formula, symmetry, case, functional, cell volume per atom [A^3/atom]
InAl3P3As, "P3m1, #156", -, GFN1-xTB (tight binding), 22.7
Be2Zn3SSe4, "R3m, #160", pressure: 4 GPa, r2SCAN0, 18.9
Ca3Hf2PbO9, P-3m1, -, r2SCAN+rVV10, 14.0
Na3Tl2Br5, "C2/m, #12", -, PET-MAD-S 1.6 (machine-learned potential), 31.3